Crystal; Symmetry; Case; Theory; Remark; Result
α-quartz SiO2(10-10) with 7.6 vicinal silanols per nm²; -; ordered monolayer of the silanetriol C10H7F17O3Si (O-H* + R-Si(OH)3 → O-Si(OH)2R* + H2O, R = 1H,1H,2H,2H-perfluorodecyl); rev-vdW-DF2; "not checked against measurements; the silanes aren't cross-linked; a small difference, which magnifies errors"; grafting energy per additional molecule between grafting densities of 2.55 and 3.82 nm⁻² (negative = favourable) -1.2 eV
aqueous cleavage of the Ti-N bond of Ti(NH2)3-NHTi(NH2)3 (a cluster model of a nitrogen-rich nitride of Ti) by HF2⁻; -; 3 further explicit waters, etchant at 1 mol/L, a path on which the metal first binds the new group; LC-ωPBE-D3(BJ)/SMD//B3LYP-D4; "this method missed its lab check; the change with temperature is unreliable; rough, as its top isn't a saddle; the metal has fewer neighbors than in many solids, so may react far more easily than its film; the metal may hold too few waters; ωB97M-V's barriers on metals are below measured ones; forms with a further bridge, which can be much lower, were left out"; common logarithm of the transition-state theory (TST) rate per bond per second in 1 molar etchant at 80 °C 5.6
initially clean Al(100) with 9.4 F atoms added per nm²; -; recoil ejection of F from the surface, kick along the outward normal to the F atom, which has 1 F-Al bond to the surface and is outermost, 1.27 nm² cell at 0 K; r²SCAN+rVV10 on r²SCAN geometries; the same calculation in r2SCAN missed its lab check on differences between elements' cohesive energies; energy required to fully detach neutral F without re-optimisation of any atomic positions 7.18 eV
amorphous In-Ga mixed oxide with a molar In-to-Ga ratio of 2:1; -; In atom (bonded to 6 O at 2.11 to 2.39 Å), defect-free, quenched sample 5; DFT (r2SCAN); "such values missed their lab check, which had only other elements; a learned potential made the glass"; "nuclear quadrupole interaction constant C_Q(¹¹⁵In) -160 MHz; η (EFG) 0.84"
monoclinic HfO2; P21/c, monoclinic; Zr-Li pair (Zr_Hf–Li_i), charge +1, atom: Li with 5 O at 1.81 to 2.17 Å and 3 Hf at 2.43 to 2.84 Å, part of the defect; HSE06 ΔSCF on r²SCAN geometries; such values missed their lab check, which had only other elements; Li 1s core-level shift with respect to Li_Hf in the -3 charge state 1.19 eV
the gas-phase protolysis SiH(N(CH3)2)(NH2)2 + NH3 → Si(N(CH3)2)(NH2)3 + H2; -; -; r²SCAN-D4//ωB97X-D3(BJ); -; heat of reaction ΔH at 298 K -62.5 kJ mol⁻¹
bare (-111) surface of monoclinic ZrO2; -; "surface Zr atom (bonded to 6 O, and to F of the adsorbate; 1.3 Å below the adsorbate-free surface's top heavy atom) beside reacted SiMe3F (split into C3H9Si (on O) and F (on Zr)), coverage 0.75 per nm²"; r²SCAN+rVV10; other products may be lower; "minimum bond distance r_min(Zr–O) 2.06 Å; Zr-O bond length (max) 2.25 Å; surface–adsorbate Zr–F bond length 2.06 Å"
a-InGaZnO4 terminated by OH at an areal density of 6.9 nm⁻²; -; band of the antisymmetric Si-H stretch of SiH2 bonded to two O (one mode per cell) at the reacting site after the step O-SiH3* + H2O → O-SiH2(OH)* + H2 (earlier: SiH3(NiPr2) binds at O-H and loses NiPr2 as HNiPr2), 1.2 nm² cell; r²SCAN+rVV10; "not checked against measurements; one small patch, and a learned potential made the glass; the product may have lower forms"; integrated IR absorption intensity per cell, polarised along the surface normal 69 km/mol
second saddle point on the path by which F⁻ cleaves the W–O bond of the WO3 model compound WO2(OH)-OWO2OH in water; -; "2 further explicit waters, etchant at 1 mol/L, a path on which the metal first binds the new group; at this point: W-O breaks and H transfer"; B3LYP-D4/C-PCM; -; "W–O_LG distance (LG: leaving group) 2.515 Å; imaginary frequency (absolute value) 657 cm⁻¹"
wurtzite GaN; P63mc; B on Ga's site next to Ca on Ga's site, charge -1, Cs symmetry, local vibrational mode: the 3rd highest of 8 found about its light atoms, mostly of atoms other than the defect's B; DFT (r2SCAN); the structure may be metastable in r2SCAN; ¹¹B→¹⁰B isotope shift of the harmonic frequency for the defect's B atom 2.3 cm⁻¹
adsorbed Fe3 cluster on the basal plane of monolayer 1T-PtSe2; -; unreacted with the surface; rev-vdW-DF2; "the same calculation in r2SCAN+rVV10 missed its lab check; rests on an intact structure that is metastable against reacting with the surface"; E(heaped or upright) − E(flat-lying) 0.36 eV
CF2 on the GaAs(100) 2×2 reconstruction, As-dimer terminated, one H per dimer; -; coverage 0.78 per nm², intact; r²SCAN+rVV10; "not checked against measurements; at best metastable, as a reacted form is lower in r2SCAN+rVV10; a bond of the surface opens"; E_ads (negative for stable adsorption) -1.40 eV
hydroxylated (010) face of beta-Ga2O3 bearing 5.8 terminal and 5.8 bridging OH groups per square nanometer; -; "C atom (in C2H6GaO3; bonded to 3 H and O) of the adsorbed product of the step O-GaMe2* + O3 → O-GaMe(OOOMe)* (earlier: GaMe3 binds at O-H and loses Me as CH4), coverage 0.73 per nm²"; r²SCAN+rVV10; the product may have lower forms; "carbon–hydrogen bond length 1.09 Å; carbon–oxygen bond length 1.43 Å; height z (z = 0 at the top heavy atom of the adsorbate-free surface) 2.0 Å"
aqueous cleavage of the Sn-O bond of Sn(CH3)2(OH)-OSn(OH)2CH3 (a cluster model of a tin-oxo resist) by H2O2 (keeping its O-O bond); -; 3 further explicit waters, etchant at 1 mol/L, a path on which the metal first binds the new group; ωB97M-V/C-PCM//B3LYP-D4; "this method missed its lab check; rough, as its top isn't a saddle; the metal has fewer neighbors than in many solids, so may react far more easily than its film; the metal may hold too few waters; ωB97M-V's barriers on metals are below measured ones; forms with a further bridge, which can be much lower, were left out"; "activation free energy at 25 °C (largest rise from the reactants or any earlier minimum) 28.5 kJ mol⁻¹; common logarithm of the transition-state theory (TST) rate per bond per second in 1 molar etchant at 25 °C 7.8"
amorphous In-Zn mixed oxide with a molar In-to-Zn ratio of 1:5; -; "O atom (of a hydroxyl; neighbours Zn at 1.99 Å (which has 4 O), Zn at 2.04 Å (4 O), Zn at 2.16 Å (5 O); H at 1.024 Å; 1.02 Å from the defect) at interstitial H (charge +1; as a hydroxyl; nearest metals Zn at 2.2 Å, Zn at 2.4 Å, Zn at 2.5 Å, Zn at 2.6 Å and Zn at 3.0 Å), 1 eV broadening, energy scale calibrated to ZnO's measured peak"; r²SCAN with half a core hole; "not checked against measurements; a learned potential made the glass; includes a lasting rearrangement of the glass"; "O K-edge XANES peak height (absolute cross section, peak 1 of 2) 1.06 Mb; O K-edge XAS intensity at the top of peak 2 of 2 (as a cross section) 1.07 Mb"
TaN; P-62m; B trapped at a vacancy of N, B next to 5 Ta, including the vacancy's formation, B taken from α-rhombohedral B, removed N referred to the pure element; DFT (r2SCAN); not checked against measurements; solution energy E_sol excluding zero-point energy 2.38 eV
diamond cubic Si; Fd-3m; Se on Si's site next to interstitial H, charge 0, spin 1/2, about C3v symmetry, nucleus: Si with 4 Si at 2.35 to 2.36 Å, 5.84 Å from the atom with the most spin, mean of 3 alike; PBEsol on HSE06 geometries; "the cell is far too small for this state; the isotropic part lacks core polarization"; "isotropic hyperfine interaction with the ²⁹Si nucleus -20.1 MHz; anisotropic ²⁹Si hyperfine constant b (A∥ = a + 2b) -0.33 MHz"
orthorhombic antipolar Hf0.25Zr0.75O2 (space group No. 61, Pbca) containing scandium on 12.5% of its cation sites and charge-balancing oxygen vacancies on 3.12% of its O sites; -; stress-free, one quasi-random Zr21Hf7Sc4O62 cell; DFT (r2SCAN); not checked against measurements; "shortest lattice parameter of the pseudocubic cell 5.046 Å; middle pseudocubic lattice parameter 5.115 Å; longest edge of the pseudocubic cell 5.222 Å"
gas-phase ligand exchange InCl3 + Si(CH3)3(N(CH3)2) → In(N(CH3)2)Cl2 + SiCl(CH3)3; -; -; PW6B95-D3(BJ)//ωB97X-D3(BJ); not checked against measurements; heat of reaction ΔH at 298 K 30.9 kJ mol⁻¹
hexagonal La2O3; -; F-Zr pair (F_O–Zr_La), charge +1, spin 1/2, on the O site with 6 La at a mean 2.73 Å, about C1 symmetry, nucleus: La with 7 O at 2.37 to 2.97 Å, 3.57 Å from the atom with the most spin; r²SCAN on HSE06 geometries; -; Voronoi spin population of the atom 0.070 electrons
MgO; Fm-3m, cubic; substitutional Co on the Mg site (Co_Mg), net spin 0 μB at charge +1 and 1 μB at charge 0, in a metastable form at charge 0; HSE06 + one-dimensional multiphonon theory; "the spin is unsure; a lower electronic state was found; a real capture probably passes through an excited state; other routes probably dominate; depends on where the coupling is taken; such values missed their lab check badly, and real capture can be far faster"; "σ_p (direct multiphonon, 300 K, q = 0) 1.9e-21 cm²; σ_p (direct multiphonon, 150 K, q = 0) 2e-21 cm²; σ_p (direct multiphonon, 450 K, q = 0) 2.3e-21 cm²; C_p (300 K, direct multiphonon capture, defect charge q = 0 before capture) 1.5e-14 cm³/s; local Arrhenius activation energy of the cross-section for capturing a hole at charge 0, near 300 K 0.01 eV"
amorphous Ga-Zn mixed oxide with a molar Ga-to-Zn ratio of 1:1; -; "Zn atom (bonded to 4 O; 3.64 Å from the defect) at interstitial H (charge -1; as H on metal; nearest metals Zn at 1.7 Å, Zn at 1.8 Å, Zn at 2.3 Å, Zn at 2.4 Å and Zn at 2.7 Å)"; HSE06 on r²SCAN geometries; "such values missed their lab check; a learned potential made the glass; usually not the lowest form at this charge; includes a lasting rearrangement of the glass"; nuclear quadrupole coupling constant C_Q of ⁶⁷Zn 12.0 MHz
the gas-phase dissociative electron attachment e⁻ + ReO2F3 → ReOF3⁻ + O; -; -; CCSD(T)//ωB97X-D3(BJ); "not checked against measurements; some of this molecule's thresholds have a large triples correction"; minimum energy thermochemically required for the reaction at 0 K 2.68 eV
amorphous In-Ga mixed oxide with a molar In-to-Ga ratio of 1:2; -; "In atom (bonded to 6 O and 1 H; to 6 O without the defect; 2.11 Å from the defect) at an O vacancy with one H 2.3 Å away (charge -1; as H on metal; the missing O was bonded to 1 In and 3 Ga; the metals nearest to the vacant site are Ga at 1.6 Å, Ga at 1.7 Å, Ga at 2.3 Å, In at 2.7 Å and Ga at 3.3 Å)"; HSE06 on r²SCAN geometries; "such values missed their lab check, which had only other elements; a learned potential made the glass; metals trap two of the electrons, and in HSE06 such forms are almost never as stable as charge +1"; nuclear quadrupole interaction constant C_Q(¹¹⁵In) 140 MHz
pristine AlN(10-10); -; "N atom (in C10H24N3W; bonded to 2 C and W, and to Al of the surface) of reacted W(NtBu)2(NMe2)2 (split into C10H24N3W (on Al and N) and C2H6N (on Al)), coverage 0.59 per nm²"; r²SCAN on r²SCAN+rVV10 geometries; other products may be lower; "N Bader charge (ground state) -1.40 e; N Bader charge (core-hole state, incl. hole charge) -1.28 e; Bader electrons gained by the adsorbate upon core-hole creation (overestimates the charge transfer) 0.25"
bare InP(110); -; "reaction In(CH3)3(g) → In(CH3)2* + CH3* (dissociative adsorption; In(CH3)2 goes to the P atom and CH3 to the In atom) at two bonded surface atoms (bare In and bare P), 1.47 nm² cell"; r²SCAN+rVV10; other bonds change too; change in outward electric dipole moment per cell on forming the activated complex from the unreacted surface 0.18 e Å
ferroelectric o-phase (Pca21) Hf0.5Zr0.5O2 (001) layer between two grounded Ti-terminated TiN (111) contacts; -; 8 cation planes thick, ordered alloy, rock-salt TiN strained to fit the film, single domain, polarization counted from cubic fluorite, with Al in place of all the outermost cations and 1/2 O removed for each outermost cation at its top interface, polarized away from the top interface; TASK on r²SCAN+rVV10 geometries; "not checked against measurements; the film became distorted at an interface"; out-of-plane E-field in the film (negative if depolarizing) -7.0 MV/cm
GaSe 4-layer slab, AbbA/BccB/CbbC/AccA stacking; -; sites lettered from the bottom, anions in capitals; HSE06 on r²SCAN+rVV10 geometries; not checked against measurements; "site-averaged electrostatic potential difference φ_2 − φ_1 (layers indexed bottom to top) -7.8 mV; site-averaged electrostatic potential difference φ_3 − φ_2 (layers indexed bottom to top) 0.0 mV; site-averaged electrostatic potential difference φ_4 − φ_3 (layers indexed bottom to top) 7.8 mV"
the reaction H2* → 2 H* on Si-terminated MnP-type RhSi(011) (axes b < a < c) precovered with 15.2 H per nm²; -; 1.58 nm² cell; harmonic transition-state theory on RPBE//rev-vdW-DF2; any barrier to entering the layer is left out; log10 γ (reaction probability per gas-phase collision with the surface, no blocking by the layer, 300 °C) -5.6
hydroxyl-terminated α-Al2O3(0001) (15.3 μ-OH/nm²); -; band of the rock of CH3 bonded to Si (4 modes per cell) at the reacting site after the step O-H* + SiMe2(NMe2)2 → O-SiMe2(NMe2)* + HNMe2, 1.4 nm² cell; DFT-PBEsol; "such values missed their lab check in r2SCAN+rVV10; the product may have lower forms"; mean harmonic wavenumber weighted by IR intensity 769 cm⁻¹
CoSi2; Fm-3m, cubic; Y diffusion via vacancies, on Co's site, paired with a vacancy of Co; optB86b-vdW on r²SCAN geometries; "not checked against measurements; activation energies built on it missed their lab check"; "migration barrier in all three dimensions 2.62 eV; highest saddle-point energy for solute jumps, relative to the most stable solute–vacancy pair 2.67 eV"
Ge; Fd-3m, cubic; Fe on an interstitial site at the Shockley partial with a 90° angle between Burgers vector and dislocation line, Burgers vector 1/6⟨112⟩, line along ⟨110⟩, glide plane (111), core structure: glide set, with the double-period reconstruction, one defect per 16.1 Å of line; DFT (r2SCAN); not checked against measurements; charge transition level ε(+1/0) in the bulk, relative to the VBM 0.33 eV